Computed values

Task: estimate the harmonic transition-state theory on rev-vdW-DF2 result for CH3OH(ads) → CH3O(ads) + H(ads) on Ru(0001) at a CH2CHCH2 precoverage of 2.9 nm⁻² (in-plane cell area 1.02 nm²) (remark: this method missed its lab check on clean surfaces' barriers).
Answer: log10(k1/s⁻¹), forward step, T = 200 °C 7.5, log10(k1/s⁻¹), forward step, T = 300 °C 8.1, log10(k1/s⁻¹), forward step, T = 400 °C 8.5 and log10 of the reverse rate constant in s⁻¹ at 300 °C, per site at unit coverages 2.5